Calculated properties

- N<sub>2</sub>Sc<sub>4</sub>SeSn [P-6m2]: DFT-PBEsol resistivity at 300 K 21.3 μΩ cm
- BaGeSrZn [Amm2], cell parameters taken from BaSrSnGe: DFT-PBEsol (remark: doubtful) resistivity at 300 K 283.9 μΩ cm
- AgMgPdZr [F-43m]: DFT-PBEsol resistivity at 300 K 40.9 μΩ cm
- CN<sub>4</sub>Nb<sub>3</sub>Ta<sub>2</sub> [P-6m2]: DFT-PBEsol resistivity at 300 K 22.8 μΩ cm
- MgZnZr [P4/nmm]: DFT (r2SCAN) resistivity at 300 K 30.4 μΩ cm
- La<sub>3</sub>STe<sub>2</sub> [P-3m1], P = 4 GPa: DFT-PBEsol resistivity at 300 K 29.4 μΩ cm
- Sc3Ir2In3 [P-62m]: DFT (r2SCAN) resistivity at 300 K 24.4 μΩ cm
- AuInSn [P6<sub>3</sub>mc]: DFT (r2SCAN) resistivity at 300 K 23.5 μΩ cm
- AuZr<sub>7</sub> [P4/mmm], cell parameters taken from Nb<sub>7</sub>Au: DFT-PBEsol resistivity at 300 K 36.7 μΩ cm
- MgSc2Ga [Fm-3m]: DFT-PBEsol resistivity at 300 K 28.4 μΩ cm
- C<sub>4</sub>Ta<sub>2</sub>TiW [Amm2]: DFT (r2SCAN) resistivity at 300 K 122.2 μΩ cm
- MoPt [P2<sub>1</sub>/m]: DFT-PBEsol resistivity at 300 K 22.6 μΩ cm